Simulation summary

DD-RSH-CAM gives the Cr$_{Sb}$ defect in stibnite diantimony trisulfide (at the 4c position, 5 × S at ⟨d⟩ = 2.70 Å) a shortest Cr–S separation, defect charge 0 of 2.29 angstrom, a distance of the Cr atom from the lattice site, charge 0 of 0.39 angstrom, a shortest Cr–S separation, defect charge -1 of 2.53 angstrom, a distance of the Cr atom from the lattice site, charge -1 of 0.26 angstrom, a shortest Cr–S separation, defect charge -2 of 2.37 angstrom and a distance of the Cr atom from the lattice site, charge -2 of 0.35 angstrom. HSE06 on r2SCAN geometries predicts that a Zn atom (neighbours O at 1.88, 1.90 and 1.92 Å; nearest metal Ga at 3.08 Å; 2.07 Å from the defect) at an O vacancy with one H 2.1 Å away (charge 0; as H on metal; the missing O was bonded to 1 Ga and 3 Zn; the metals nearest to the vacant site are Ga at 1.7 Å, Zn at 2.1 Å, Zn at 2.4 Å, Zn at 2.4 Å and Zn at 3.3 Å) in gallium zinc oxide (amorphous, 1 Ga per 2 Zn) (remark: a learned potential made the glass; it may ionize in a larger cell; this form is never the stable one in HSE06) has a s contribution to the local spin moment in the PAW sphere of 0.003 electrons, a p-electron spin moment of the atom within its PAW sphere of 0.006 electrons and a local d spin magnetization in the PAW sphere of 0.010 electrons. LAK on r2SCAN geometries predicts that an O atom (bonded to 1 In and 2 Ga; 3.32 Å from the defect) at an O vacancy (charge +2; the missing O was bonded to 2 In and 1 Ga; nearest metals In at 2.3 Å, In at 2.4 Å, Ga at 3.3 Å, In at 3.4 Å and In at 3.6 Å) in amorphous In-Ga oxide (In:Ga = 1:1) (remark: such values missed their lab check; a learned potential made the glass) has a ¹⁷O quadrupole coupling C_Q (eQV_zz/h) of 5.10 MHz. HSE06 ΔSCF predicts that an Al atom (bonded to 4 O at 1.81 to 2.06 Å; 1.7 Å from the defect's centre; at the interface) at an O vacancy (charge -2; 0.5 Å into the amorphous HfO2 from the interface) in a stack of amorphous HfO2 on amorphous Al2O3 (remark: atoms' shifts narrowly missed their lab check; one small model of the interface; includes a wider rearrangement of the stack; the frozen core made Al's shifts 12% off in test molecules) has an Al 2p binding energy shift relative to the average inside the defect-free amorphous Al$_{2}$O$_{3}$ of -0.75 eV. GGA-PBEsol predicts that the band of the bend of OH bonded to Si (mixed with the Si-O stretch of OH bonded to Si; the lower in wavenumber of 2 such; 2 modes per cell) at the reacting site after the step Hf-O-H* + AlMe3 → Hf-O-AlMe2* + CH4 (earlier: HfCl4 binds at O-H and loses Cl as HCl, then H2O replaces the grafted group's Cl with OH, releasing HCl (three times)) on hydroxylated α-cristobalite SiO$_{2}$(101) (single silanols, 4.9 OH/nm²) (cell covering 1.6 square nanometres) (remark: not checked against measurements; the product may have lower forms; rough, from few k-points) has an absolute IR intensity A per cell (E ∥ surface, both directions summed) of 200 km/mol. r2SCAN with HSE06 band edges gives Ga on C's site in Si2CN4 (space group Aea2) (remark: an unsure finite-size correction; the carriers may be the host's own; a charge may not be stable; the host's gap may be too narrow; this method missed its lab check) a (−1/−3) thermodynamic transition level above the valence band edge of 4.70 eV and a (−1/−3) thermodynamic transition level below the conduction band edge of 1.07 eV. BEEF-vdW on rescaled rev-vdW-DF2 geometries predicts that Mg in place of one Al atom 2.9 Å below the Al-terminated NiAl(100) surface (remark: the same calculation in rev-vdW-DF2 missed its lab check on pure metals) has an E$_{seg}$ (vs. equivalent site 5.7 Å deep, negative when this site is preferred) of -0.19 eV. r²SCAN predicts that an H atom (neighbours In at 1.74 Å (which has 3 O), Zn at 1.98 Å (4 O), In at 2.34 Å (5 O); nearest O at 2.44 and 2.46 Å) at an O vacancy with one H 2.4 Å away (charge -1; as H on metal; the missing O was bonded to 2 In, 1 Ga and 1 Zn; the metals nearest to the vacant site are In at 1.5 Å, In at 1.8 Å, Zn at 2.6 Å, Ga at 2.9 Å and Zn at 3.7 Å) in In-Ga-Zn oxide (amorphous, 5:1:3 metal atomic ratio) (remark: such values missed their lab check, which had only other elements; a learned potential made the glass; it may ionize in a larger cell; metals trap two of the electrons, and in HSE06 such forms are almost never as stable as charge +1) has a ²H C_Q of 0.062 MHz and an electric-field-gradient (EFG) asymmetry η of 0.45. DD-r2SCAN predicts that vanadium substituting for silicon in β-carborundum (net magnetization 1 μB (q = 0), 2 μB (q = -1)) has a (0/−1) thermodynamic transition level above the valence band edge of 2.15 eV and a (0/−1) thermodynamic transition level below the conduction band edge of 0.46 eV. GGA-PBEsol gives a single Pd atom adsorbed at the B step edge (triangular microfacet) of Cu(111) (remark: the same calculation in r2SCAN+rVV10 missed its lab check on metal adatoms) a step-foot adsorption energy, E$_{ads}$ = E(slab+atom) − E(slab) − E(atom) of -4.365 eV. LDA predicts that orthorhombic Pbca (antipolar) Hf$_{0.5}$Zr$_{0.5}$O$_{2}$ doped with La at a 6.25% cation-site fraction and O-deficient through 1.56% compensating and 3.12% uncompensated O-site vacancies (fully relaxed Hf$_{15}$Zr$_{15}$La$_{2}$O$_{61}$ supercell, one special quasi-random structure) (remark: not checked against measurements) has a short lattice constant of the pseudocubic cell of 4.981 angstrom, a median of the three pseudocubic lattice parameters of 5.042 angstrom and a long-axis lattice parameter of the pseudocubic cell of 5.217 angstrom. HSE06-D3(BJ)//r2SCAN+rVV10 with a CCSD(T) cluster correction predicts that the etch step (*N)SiF3 + HF(g) → *NH + SiF4(g) (HF breaking the last Si-N back bond; once the site has reacted with 2 HF; the site also has a dative bond to *NH2) on a-Si$_{3}$N$_{4}$ surface model with 4.3 NH$_{2}$ sites and 4.3 NH sites per nm² (initial d(Si–F) = 1.61, 1.61 and 1.63 Å, d(Si–N) = 1.73 and 2.15 Å at the reacting Si, 1.73 Å bond cleaved, 1.16 nm² supercell) (remark: not checked against measurements; one patch of a glass that a learned potential made; one site of one small amorphous model; the surface is metastable, as it has a lower form) has an initial-state adsorption energy E$_{ad}$ (negative for binding) of -0.82 eV. PBE0-D4//rev-vdW-DF2 predicts that the sublimation Ti2(dmap)2(OiPr)6(s) → Ti2(dmap)2(OiPr)6(g) (molecular crystal, P-1, Z = 2 per primitive cell, hypothetical packing taken from the Zr analogue, ordered model of a disordered structure) (remark: the same calculation in rev-vdW-DF2 missed its lab check on differences between like compounds; the molecule's bonding changes as it leaves the crystal) has a vibrationless sublimation energy Δ$_{sub}$E at 0 K of 106.5 kJ mol⁻¹, a ΔH$_{subl}$ at 298 K (est., static energy less 2RT) of 101.5 kJ mol⁻¹ and a DFT-D4 dispersion term in the electronic sublimation energy of 169.2 kJ mol⁻¹. r2SCAN+rVV10 predicts that one H2 molecule in a-CaMgSi$_{2}$O$_{6}$ (at the minimum-energy site of one simulation cell, centre 2.4 Å from the closest atom of the guest-free glass, closest contact H···O = 2.18 Å) (remark: not checked against measurements; a learned potential made the glass) has a ΔE$_{sol}$ (free gas → dissolved state, negative if exothermic) of 0.01 eV and a ZPE term in the dissolution energy of 0.13 eV. r²SCAN gives the N$_{O}$ defect in zircon-type ZrSiO$_{4}$ (net magnetization 0 μB (q = +1), 1 μB (q = 0)) (remark: one charge is never the lowest (negative U); the same atoms are lower as another defect; the spin is unsure; a lower electronic state was found; the carrier changes its orbital on the way; one vibration describes it poorly; from an extrapolated curve; such barriers missed their lab check, and real ones can be far lower) a height of the crossing point above the initial-state minimum in the configuration coordinate diagram, electron capture at q = +1 of 0.01 eV. LAK on r2SCAN geometries gives a Zn atom (bonded to 4 O; 3.52 Å from the defect) at interstitial H (charge -1; as H on metal; nearest metals Zn at 1.6 Å, In at 1.8 Å, Zn at 2.4 Å, Zn at 2.9 Å and Zn at 3.1 Å) in indium zinc oxide (amorphous, 1 In per 2 Zn) (remark: such values missed their lab check; a learned potential made the glass; usually not the lowest form at this charge) a ⁶⁷Zn C_Q of 23.5 MHz.